{"compound": "Ho2MgTiO6", "space_group": "P21/c", "method": "HSE06", "remark": "4f levels left out", "calculated bandgap [eV]": 4.99}
{"compound": "Ag1 Na3", "space_group": "Pmmn", "method": "G0W0@r²SCAN", "hot-electron lifetime at 2 eV (G0W0) [fs]": 3.8, "inelastic mean free path of electrons at 2 eV from one-shot GW [nm]": 2.6, "inelastic mean free path of electrons at 5 eV from one-shot GW [nm]": 1.0, "quasihole lifetime at 2 eV from one-shot GW [fs]": 4.4, "hole λ_inel (2 eV, G₀W₀) [nm]": 1.6}